Relaxed structures from a DFT study of Al substituting for Cu at the coincidence interface of Al-terminated θ-CuAl2(001) with N-terminated WC-type TaN(0001)

They can include metastable forms and reference structures, such as a clean host or a free molecule. Learned potentials proposed many of the starting structures, and made any amorphous part.

A slab (Al70Cu35N60Ta45), relaxed in r2SCAN with the first 48 atoms held:
210
Lattice="6.0007 6.0007 0 -12.0015 6.0007 0 0 0 35.67" pbc="T T F"
Ta 0.441 1.294 13.439
Ta 2.414 3.296 13.401
Ta -6.003 5.741 13.444
Ta -8.792 6.501 13.379
Ta -3.972 7.672 13.428
Ta -4.737 10.483 13.443
Ta -2.379 2.1 13.466
Ta -5.167 2.895 13.484
Ta -0.363 4.107 13.478
Ta -3.17 4.881 13.535
Ta 4.445 5.267 13.467
Ta 1.62 6.073 13.479
Ta -1.151 6.881 13.515
Ta -6.811 8.509 13.485
Ta -2.006 9.705 13.464
N 0.851 2.896 14.829
N -1.916 3.66 14.823
N -4.884 4.519 14.79
N -7.643 5.353 14.808
N 0.045 5.705 14.819
N -10.351 6.089 14.806
N -2.757 6.54 14.824
N -5.588 7.357 14.766
N 2.057 7.645 14.844
N -8.462 8.091 14.787
N -3.585 9.213 14.848
N -1.157 0.886 14.882
N 2.834 4.846 14.869
N -6.291 10.122 14.871
N -0.752 8.518 15.038
Al -6.489 4.3 15.822
Al -5.239 8.851 15.843
Al -0.708 2.571 15.868
Al 3.184 6.413 15.864
Al -8.789 6.513 15.942
Al -2.411 8.03 15.896
Al -5.866 11.696 15.854
Al 2.431 3.262 15.98
Cu -4.394 6.072 15.993
Al 0.871 7.958 16.275
Cu -2.256 4.601 16.615
Al 0.235 5.35 16.665
Al -6.303 6.619 17.544
Al -4.516 4.263 17.617
Cu -1.063 0.654 17.703
Cu -2.762 2.56 17.84
Cu -3.429 9.233 17.809
Cu -8.434 8.206 17.868
N -1.25 0.968 6.515
N 0.751 2.969 6.51
N -2.046 3.766 6.535
N -4.841 4.563 6.535
N 2.753 4.971 6.513
N -7.643 5.362 6.508
N -0.045 5.766 6.534
N -10.449 6.167 6.499
N -2.842 6.563 6.536
N -5.645 7.365 6.512
N 1.955 7.767 6.533
N -8.447 8.169 6.498
N -0.841 8.562 6.533
N -3.644 9.365 6.512
N -6.45 10.17 6.506
Ta 0.403 1.316 7.564
Ta -2.394 2.114 7.592
Ta -5.192 2.912 7.6
Ta 2.405 3.317 7.561
Ta -0.393 4.114 7.589
Ta -3.191 4.912 7.605
Ta 4.405 5.317 7.573
Ta -5.994 5.714 7.578
Ta 1.607 6.115 7.591
Ta -8.796 6.516 7.553
Ta -1.191 6.912 7.603
Ta -3.994 7.715 7.579
Ta -6.795 8.516 7.566
Ta -1.992 9.714 7.578
Ta -4.796 10.516 7.564
N -1.177 0.893 9.141
N 0.822 2.896 9.135
N 2.827 4.899 9.139
N -7.568 5.285 9.136
N -10.377 6.09 9.124
N -5.571 7.291 9.14
N -8.372 8.095 9.124
N -3.567 9.287 9.14
N -6.373 10.092 9.134
N -1.975 3.694 9.162
N -4.768 4.488 9.163
N 0.027 5.695 9.161
N -2.766 6.486 9.165
N 2.027 7.694 9.161
N -0.768 8.487 9.162
Ta 0.423 1.292 10.541
Ta 2.426 3.294 10.534
Ta -8.775 6.49 10.525
Ta -6.774 8.494 10.546
Ta -4.773 10.489 10.542
Ta -2.374 2.093 10.57
Ta -5.172 2.892 10.581
Ta -0.375 4.094 10.568
Ta -3.172 4.889 10.588
Ta 4.429 5.293 10.554
Ta -5.972 5.692 10.555
Ta 1.628 6.094 10.569
Ta -1.17 6.891 10.585
Ta -3.97 7.686 10.554
Ta -1.968 9.687 10.557
N -1.175 0.89 11.993
N 0.82 2.891 11.978
N -1.981 3.698 12.025
N -4.779 4.498 12.026
N 2.835 4.899 11.991
N -7.58 5.294 11.98
N 0.025 5.701 12.018
N -10.387 6.095 11.968
N -2.764 6.479 12.026
N -5.591 7.309 11.982
N 2.022 7.7 12.018
N -8.379 8.102 11.964
N -0.774 8.499 12.023
N -3.571 9.291 11.986
N -6.373 10.095 11.997
Cu -10.686 7.286 17.724
Cu 2.168 6.398 18.085
Cu -0.388 3.387 18.173
Cu -6.946 3.858 18.21
Cu -3.785 6.67 18.244
Cu -6.055 9.098 18.196
Al -8.796 5.528 18.508
Al 3.882 4.617 18.895
Al -2.33 4.727 19.232
Al -1.676 7.621 19.194
Al -5.499 11.443 19.346
Al 0.303 5.646 19.533
Al 1.741 2.972 19.596
Al -4.404 2.504 19.718
Al -1.501 1.477 19.806
Al -5.576 5.416 19.81
Al -7.294 7.435 19.898
Al -4.343 8.58 19.92
Cu -9.576 6.635 20.55
Cu -0.528 3.569 20.642
Cu 2.439 6.341 20.607
Cu -6.537 3.315 20.669
Cu -3.494 6.384 20.713
Cu -6.471 9.545 20.707
Al 0.426 1.468 21.823
Al -7.594 5.397 21.78
Al 4.465 5.481 21.815
Al -2.64 2.515 21.941
Al -1.488 5.53 21.936
Al -2.541 8.423 21.947
Al -4.416 10.443 21.895
Al -4.502 4.323 21.983
Al 1.478 4.478 21.98
Al -5.613 7.35 22.021
Al 0.435 7.363 21.98
Al -8.631 8.623 21.969
Cu -0.542 3.481 23.042
Cu -6.565 3.375 23.131
Cu -3.555 6.41 23.133
Cu -9.564 6.459 23.093
Cu 2.464 6.458 23.151
Cu -6.508 9.47 23.186
Al -5.758 11.674 23.948
Al -7.553 7.42 24.137
Al -1.607 1.576 24.182
Al -2.636 4.337 24.194
Al -8.533 4.377 24.194
Al -5.651 5.382 24.206
Al 1.523 2.549 24.269
Al 3.42 4.453 24.305
Al 0.467 5.474 24.324
Al -4.421 8.488 24.256
Al -4.607 2.41 24.408
Al -1.58 7.338 24.413
Cu -0.415 3.454 25.488
Cu -6.667 3.36 25.636
Al -9.675 6.273 25.622
Cu -3.803 6.454 25.579
Al -6.351 9.678 25.739
Al 2.616 6.558 26.027
Cu -2.545 2.843 26.301
Al -0.54 0.533 26.37
Cu 1.761 4.337 26.359
Al -6.301 6.78 26.362
Cu 0.138 6.935 26.379
Cu -8.421 8.471 26.371
Al -1.804 5.312 26.51
Al -4.622 4.315 26.642
Cu 1.229 2.04 26.836
Cu -4.509 8.568 26.899
Cu -2.177 7.747 27.024
Al -2.56 10.244 27.027
Al 3.994 4.733 27.68
Cu -4.25 2.16 27.914
Al -0.318 3.622 28.044
Al -5.138 10.632 28.067
Al -4.013 6.482 28.196
Al -8.91 6.652 28.218
Al -0.471 8.934 28.309
Al 1.498 5.777 28.535
Al -6.72 8.404 28.461
Al -2.116 1.368 28.635
Al -6.517 5.55 28.748
Al -2.901 4.026 28.791
Al 2.276 3.138 28.888
Al -1.156 6.277 28.909
Al 0.455 1.062 29.045

A slab (Al70Cu35N60Ta45), relaxed in r2SCAN with the first 48 atoms held:
210
Lattice="6.0007 6.0007 0 -12.0015 6.0007 0 0 0 35.67" pbc="T T F"
Ta 0.441 1.294 13.439
Ta 2.414 3.296 13.401
Ta -6.003 5.741 13.444
Ta -8.792 6.501 13.379
Ta -3.972 7.672 13.428
Ta -4.737 10.483 13.443
Ta -2.379 2.1 13.466
Ta -5.167 2.895 13.484
Ta -0.363 4.107 13.478
Ta -3.17 4.881 13.535
Ta 4.445 5.267 13.467
Ta 1.62 6.073 13.479
Ta -1.151 6.881 13.515
Ta -6.811 8.509 13.485
Ta -2.006 9.705 13.464
N 0.851 2.896 14.829
N -1.916 3.66 14.823
N -4.884 4.519 14.79
N -7.643 5.353 14.808
N 0.045 5.705 14.819
N -10.351 6.089 14.806
N -2.757 6.54 14.824
N -5.588 7.357 14.766
N 2.057 7.645 14.844
N -8.462 8.091 14.787
N -3.585 9.213 14.848
N -1.157 0.886 14.882
N 2.834 4.846 14.869
N -6.291 10.122 14.871
N -0.752 8.518 15.038
Al -6.489 4.3 15.822
Al -5.239 8.851 15.843
Al -0.708 2.571 15.868
Al 3.184 6.413 15.864
Al -8.789 6.513 15.942
Al -2.411 8.03 15.896
Al -5.866 11.696 15.854
Al 2.431 3.262 15.98
Cu -4.394 6.072 15.993
Al 0.871 7.958 16.275
Cu -2.256 4.601 16.615
Al 0.235 5.35 16.665
Al -6.303 6.619 17.544
Al -4.516 4.263 17.617
Cu -1.063 0.654 17.703
Cu -2.762 2.56 17.84
Cu -3.429 9.233 17.809
Cu -8.434 8.206 17.868
N -1.25 0.968 6.515
N 0.751 2.969 6.51
N -2.046 3.766 6.535
N -4.841 4.563 6.534
N 2.753 4.971 6.513
N -7.643 5.362 6.508
N -0.045 5.766 6.534
N -10.449 6.167 6.499
N -2.842 6.562 6.536
N -5.645 7.365 6.512
N 1.956 7.767 6.533
N -8.447 8.169 6.498
N -0.841 8.562 6.533
N -3.644 9.365 6.512
N -6.45 10.17 6.506
Ta 0.403 1.315 7.564
Ta -2.394 2.114 7.592
Ta -5.192 2.912 7.6
Ta 2.405 3.317 7.561
Ta -0.393 4.114 7.589
Ta -3.191 4.912 7.605
Ta 4.405 5.317 7.573
Ta -5.993 5.714 7.578
Ta 1.607 6.115 7.591
Ta -8.796 6.516 7.553
Ta -1.191 6.912 7.602
Ta -3.994 7.715 7.578
Ta -6.795 8.516 7.566
Ta -1.992 9.714 7.578
Ta -4.796 10.515 7.564
N -1.177 0.893 9.141
N 0.822 2.896 9.135
N 2.827 4.899 9.139
N -7.568 5.285 9.136
N -10.377 6.09 9.124
N -5.571 7.291 9.14
N -8.372 8.095 9.124
N -3.567 9.287 9.14
N -6.373 10.092 9.134
N -1.975 3.694 9.162
N -4.768 4.488 9.163
N 0.027 5.695 9.161
N -2.766 6.486 9.165
N 2.027 7.694 9.161
N -0.768 8.487 9.162
Ta 0.423 1.292 10.541
Ta 2.426 3.294 10.535
Ta -8.775 6.49 10.525
Ta -6.774 8.494 10.546
Ta -4.773 10.489 10.542
Ta -2.374 2.093 10.57
Ta -5.172 2.892 10.581
Ta -0.375 4.093 10.568
Ta -3.172 4.889 10.588
Ta 4.429 5.293 10.554
Ta -5.972 5.692 10.555
Ta 1.628 6.094 10.569
Ta -1.17 6.891 10.585
Ta -3.97 7.686 10.554
Ta -1.968 9.687 10.557
N -1.175 0.89 11.993
N 0.82 2.891 11.978
N -1.98 3.698 12.025
N -4.779 4.498 12.026
N 2.835 4.899 11.992
N -7.58 5.293 11.98
N 0.025 5.701 12.019
N -10.387 6.095 11.968
N -2.763 6.479 12.026
N -5.59 7.309 11.982
N 2.022 7.7 12.018
N -8.379 8.103 11.964
N -0.774 8.499 12.023
N -3.571 9.29 11.986
N -6.373 10.095 11.997
Cu -10.682 7.284 17.733
Cu 2.153 6.4 18.084
Cu -0.391 3.39 18.165
Cu -6.929 3.857 18.214
Cu -3.799 6.684 18.246
Cu -6.063 9.098 18.194
Al -8.782 5.523 18.518
Al 3.878 4.615 18.898
Al -2.348 4.729 19.225
Al -1.693 7.647 19.212
Al -5.493 11.422 19.322
Al 0.279 5.649 19.524
Al 1.73 2.968 19.607
Al -4.434 2.515 19.695
Al -1.494 1.471 19.81
Al -5.579 5.438 19.807
Al -7.309 7.45 19.907
Al -4.368 8.602 19.93
Cu -0.544 3.568 20.627
Cu 2.418 6.336 20.595
Cu -9.594 6.629 20.55
Cu -6.544 3.354 20.675
Cu -3.501 6.403 20.708
Cu -6.494 9.554 20.719
Al -7.62 5.441 21.803
Al 4.484 5.505 21.821
Al 0.419 1.457 21.863
Al -2.678 2.539 21.908
Al -1.505 5.525 21.904
Al -2.569 8.496 21.926
Al -4.483 10.479 21.931
Al -4.525 4.368 22.009
Al 1.464 4.439 21.976
Al -5.652 7.374 22.037
Al 0.39 7.396 21.955
Al -8.623 8.561 22.028
Cu -0.572 3.475 23.03
Cu -6.59 3.466 23.118
Cu -9.59 6.478 23.125
Cu -3.555 6.462 23.103
Cu 2.392 6.457 23.117
Cu -6.54 9.477 23.237
Al -1.611 1.516 24.066
Al 3.379 4.42 24.12
Al -5.714 11.628 24.135
Al -2.645 4.37 24.178
Al -8.617 4.472 24.194
Al 0.318 5.477 24.228
Al -4.518 8.504 24.246
Al -4.622 2.456 24.335
Al 1.477 2.47 24.334
Al -5.607 5.491 24.3
Al -7.59 7.395 24.325
Al -1.579 7.453 24.286
Cu -0.542 3.415 25.509
Cu -3.575 6.526 25.547
Cu -6.651 3.402 25.588
Al 2.522 6.359 25.825
Al -6.58 9.741 25.985
Cu -2.828 2.708 26.162
Al -10.068 5.918 26.235
Cu -5.776 7.365 26.265
Al -0.768 0.956 26.425
Cu 2.843 4.082 26.495
Al -3.17 9.185 26.484
Al -7.379 5.498 26.579
Al -4.677 4.485 26.736
Al -2.025 5.038 26.72
Cu 0.417 5.379 26.716
Cu -8.278 7.777 26.744
Cu 1.277 2.254 26.828
Cu -1.479 7.399 26.866
Cu 0.98 7.887 27.046
Al -3.723 6.948 28.061
Al -0.507 3.37 28.169
Al -0.771 9.302 28.24
Al 4.544 5.066 28.307
Al -4.783 10.228 28.373
Al -2.7 1.705 28.511
Al -6.542 8.222 28.59
Al 1.843 5.46 28.713
Al 0.565 0.871 28.804
Al 2.721 2.915 28.838
Al -0.842 6.096 28.928
Al -8.684 6.199 28.869
Al -5.85 5.631 29.049
Al -3.15 4.347 29.154
